With r2SCAN, we obtain for the O atom (of those within 4 Å) whose 1s level changes most at an O vacancy holding one H (charge -1; with two electrons trapped on metals) in amorphous In-Zn oxide (In:Zn = 1:5) (remark: such values missed their lab check; a learned potential made the glass; most sites may ionize in a larger cell; some sites include a lasting rearrangement of the glass; most sites are probably less stable than at charge +1) a mean ¹⁷O abs(C_Q), 6 sites bonded to 4 Zn of 2.68 MHz.
Calculations on the O atom (of those within 4 Å) whose 1s level changes most at an O vacancy (charge +2) in amorphous oxide of Ga and Zn in the atomic ratio 1:2 with LAK on r2SCAN geometries (remark: such values missed their lab check; a learned potential made the glass; most sites include a lasting rearrangement of the glass) yield an absolute value of C_Q(¹⁷O), averaged over 31 sites of 3.75 MHz, a smallest absolute ¹⁷O NQCC (C_Q) of 31 oxygen sites of 1.48 MHz, a highest absolute value of C_Q(¹⁷O) across 31 sites of 5.98 MHz, a ¹⁷O C_Q magnitude std. dev. (1σ, 31 sites) of 1.27 MHz, a mean abs(C_Q) of ¹⁷O bonded to 2 Ga and 1 Zn (5 sites) of 5.36 MHz and a mean abs(C_Q) of ¹⁷O bonded to 2 Ga and 2 Zn (4 sites) of 2.93 MHz.
With r2SCAN, we obtain for the O atom (of those within 4 Å) whose 1s level changes most at an O vacancy holding one H (charge -1; with two electrons trapped on metals) in amorphous indium gallium zinc oxide with an atomic ratio of In:Ga:Zn = 4:1:1 (remark: such values missed their lab check; a learned potential made the glass; most sites may ionize in a larger cell; some sites aren't minima in HSE06; some sites include a lasting rearrangement of the glass; most sites are probably less stable than at charge +1) a mean abs(C_Q) of ¹⁷O bonded to 3 In and 1 Ga (5 sites) of 2.63 MHz and a mean ¹⁷O abs(C_Q), 3 sites bonded to 4 In of 2.28 MHz.
With HSE06 on r2SCAN geometries, we obtain for the O atom (of those within 4 Å) whose 1s level changes most at an O vacancy holding two H (charge 0) in amorphous indium gallium zinc oxide with an atomic ratio of In:Ga:Zn = 3:1:1 (remark: such values missed their lab check; a learned potential made the glass; some sites aren't minima in HSE06; some sites include a lasting rearrangement of the glass) an absolute value of C_Q(¹⁷O), averaged over 8 sites of 3.82 MHz, a smallest absolute ¹⁷O NQCC (C_Q) of 8 oxygen sites of 2.24 MHz, a highest absolute value of C_Q(¹⁷O) across 8 sites of 5.98 MHz and a ¹⁷O C_Q magnitude std. dev. (1σ, 8 sites) of 1.29 MHz.
Calculations on the O atom (of those within 4 Å) whose 1s level changes most at an O vacancy holding one H (charge +1) in amorphous indium gallium zinc oxide with an atomic ratio of In:Ga:Zn = 3:1:2 with r2SCAN (remark: such values missed their lab check; a learned potential made the glass; some sites aren't minima in HSE06; some sites include a lasting rearrangement of the glass) yield an absolute value of C_Q(¹⁷O), averaged over 21 sites of 3.94 MHz, a smallest absolute ¹⁷O NQCC (C_Q) of 21 oxygen sites of 1.23 MHz, a highest absolute value of C_Q(¹⁷O) across 21 sites of 5.61 MHz and a ¹⁷O C_Q magnitude std. dev. (1σ, 21 sites) of 1.11 MHz.
Calculations on a hydroxyl's O at interstitial H (charge +1) in amorphous In-Zn oxide (In:Zn = 1:1) with LAK on r2SCAN geometries (remark: such values missed their lab check; a learned potential made the glass; some sites aren't minima in HSE06; some sites include a lasting rearrangement of the glass) yield an absolute value of C_Q(¹⁷O), averaged over 28 sites of 4.93 MHz, a smallest absolute ¹⁷O NQCC (C_Q) of 28 oxygen sites of 2.12 MHz, a highest absolute value of C_Q(¹⁷O) across 28 sites of 7.21 MHz, a ¹⁷O C_Q magnitude std. dev. (1σ, 28 sites) of 1.24 MHz, a mean abs(C_Q) of ¹⁷O bonded to 2 In and 1 Zn (9 sites) of 4.64 MHz and a mean ¹⁷O abs(C_Q), 8 sites bonded to 3 In of 4.92 MHz.